Formula	System	Functional	Remark	Result
2×1 reconstruction of the clean Si(001) surface	reaction SiH2Cl2(g) → SiHCl2* + H* (dissociative adsorption) at the two atoms of one dimer (bare Si and bare Si), 2.36 nm² cell	r²SCAN+rVV10	-	zero-point vibrational contribution to the activation energy out of the adsorbed precursor state -0.01 eV; ZPE contribution to the saddle-point energy relative to the separated reactants -0.01 eV; ΔZPE_ads before reaction 0.00 eV; ZPE contribution to the overall reaction energy, from the separated reactants to the product 0.02 eV
bare monoclinic ZrO2(-111)	etch step PF3(g) → F (on 1 Zr) + PF2 (on 1 O and 2 Zr) (PF3 breaking its P-F bond), 1.33 nm² cell	r²SCAN+rVV10	the path starts from an adduct; the saddle covers only a later part of the step	barrier ZPE correction (referenced to the adsorbed initial state) -0.01 eV
OH-covered SiO2 (101) surface (α-cristobalite model) with 4.9 (Si-O)3Si-OH groups per nm²	etch step (*CH2)(*O)2SiF + H(g) → (*O)2SiF• + *CH3 (H• breaking the Si-C back bond, from the C side; CH2 in place of one of the site's O neighbours), 1.63 nm² cell	r²SCAN+rVV10	-	ZPE correction to Ea (from the adsorbed state) 0.06 eV; change in zero-point energy from the separated reactants to the transition state 0.09 eV; zero-point energy correction to the pre-reaction adsorption energy 0.03 eV
(2×1) phase of H-covered Si(001)	reaction SiH4(g) + H* → SiH3* + H2(g) (exchange with a surface group; the two bonds swap partners) at a surface Ge atom next to Si, 2.36 nm² cell	r²SCAN+rVV10	-	zero-point vibrational contribution to the activation energy out of the adsorbed precursor state -0.06 eV; ZPE contribution to the saddle-point energy relative to the separated reactants -0.02 eV; ΔZPE_ads before reaction 0.04 eV; ZPE(separated products) − ZPE(separated reactants) -0.09 eV
amorphous InGaZnO4 with 6.9 OH/nm²	reaction O-TaCl4* + H2O → O-TaCl3(OH)* + HCl (co-reactant's ligand exchange; following O-H* + TaCl5 → O-TaCl4* + HCl; the grafted Ta is bonded to one O and one OH of the surface), 1.16 nm² cell	r²SCAN+rVV10	one patch of a glass that a learned potential made; other bonds change too	zero-point vibrational contribution to the activation energy out of the adsorbed precursor state -0.04 eV; ΔZPE_ads before reaction 0.12 eV
Ru(0001) with 1.0 Cl per nm² on its terrace	etch step *RuO + *Cl → RuOCl(g) (the Ru is an adatom, and takes Cl from the terrace), 1.01 nm² cell	r²SCAN+rVV10	-	ZPE(TS) − ZPE(IS) -0.02 eV
4H-SiC(000-1) with bilayer-height steps and H termination away from the reaction site	reaction SiH4(g) → SiH3* + H* (dissociative adsorption) at two neighbouring atoms of a step's edge (bare Si and bare Si), 2.62 nm² cell	r²SCAN+rVV10	a structure isn't fully relaxed; its electronic state is in doubt	zero-point vibrational contribution to the activation energy out of the adsorbed precursor state -0.02 eV; ZPE contribution to the saddle-point energy relative to the separated reactants 0.01 eV; ΔZPE_ads before reaction 0.04 eV; ZPE contribution to the overall reaction energy, from the separated reactants to the product 0.10 eV
LaF3(0001)	ligand transfer F* + SiCl4 → Cl* + SiFCl3, which hands Cl to a top La atom (originally bonded to 9 F), 1.33 nm² cell	r²SCAN+rVV10	other bonds change too	ZPE correction to Ea (from the adsorbed state) 0.00 eV; change in zero-point energy from the separated reactants to the transition state 0.03 eV; zero-point energy correction to the pre-reaction adsorption energy 0.03 eV; ZPVE correction to ΔE_rxn (separated products relative to separated reactants) 0.02 eV
(010)-oriented β-Ga2O3 with a hydroxylated surface, 5.8 terminal and 5.8 bridge-bonded OH per nm²	reaction O-H* + ZnCl2 → O-ZnCl* + HCl (first ligand exchange), 1.37 nm² cell	r²SCAN+rVV10	the saddle covers only a later part of the step	zero-point contribution to the forward activation energy, from the start of the path -0.16 eV; ZPE contribution to the saddle-point energy relative to the separated reactants -0.12 eV
otherwise uncovered Si(001)-2×1 surface, one P atom buried just below the reacting site	reaction SiH2* → SiH* + H* (decomposition of an adsorbed fragment; the group's H moves to a surface Si atom that is two bonds from its site) bridging the two atoms of one dimer (Si and Si), 2.36 nm² cell	r²SCAN+rVV10	-	E_ZPE(TS) − E_ZPE(initial state) -0.10 eV; change in zero-point energy on reaction 0.00 eV
hydroxylated α-Al2O3(0001) with 15.3 bridging OH/nm²	reaction O-H* + (O)2AlCl* → (O)3Al* + HCl (later ligand exchange; following O-H* + AlCl3 → O-AlCl2* + HCl and then O-H* + O-AlCl2* → (O)2AlCl* + HCl; the grafted Al is bonded to two O and one OH of the surface), 1.37 nm² cell	r²SCAN+rVV10	the saddle covers only part of the step	E_ZPE(TS) − E_ZPE(initial state) -0.08 eV
hydroxylated m-HfO2(-111) with 2.3 terminal and 2.3 bridging OH groups per nm²	reaction O-Hf(NEt2)3* + H2O → O-Hf(NEt2)2(OH)* + HNEt2 (co-reactant's ligand exchange; following O-H* + Hf(NEt2)4 → O-Hf(NEt2)3* + HNEt2; the grafted Hf is bonded to two O of the surface), 1.31 nm² cell	r²SCAN+rVV10	-	zero-point vibrational contribution to the activation energy out of the adsorbed precursor state -0.10 eV; ZPE contribution to the saddle-point energy relative to the separated reactants 0.02 eV; ΔZPE_ads before reaction 0.12 eV; ZPE(separated products) − ZPE(separated reactants) 0.11 eV